formula & case & theory & remark & result \\
\hline
short-circuited metal-insulator-metal stack of Ir(110), monoclinic P21/c HfO$_2$(001) and Ir(110) & 8 cation planes thick, clamped to the polar phase's lattice, twofold axis a along the polar phase's long axis, fcc Ir strained to fit the film, abrupt single-domain model & RPBE on r2SCAN+rVV10 geometries & not checked against measurements & electric field across the film thickness (magnitude) 0.0 MV/cm \\
ferroelectric Pca2_1 HfO$_2$(001) film sandwiched between Rh(111) electrodes under short-circuit conditions & 8 cation planes thick, fcc Rh strained to fit the film, abrupt single-domain model, polarization counted from cubic fluorite & RPBE on r2SCAN+rVV10 geometries & not checked against measurements; the electrode is strained by up to 5.8% & E$_⊥$ in the film (normal to the film plane, negative if opposing P) 3.9 MV/cm \\